Computed values

HSE06 with 35% exact exchange gives EuHg23Cd8S32 (P-42m, tetragonal) (share: 35) a HSE06 gap at a Fock exchange fraction of 35% of 0.91 eV.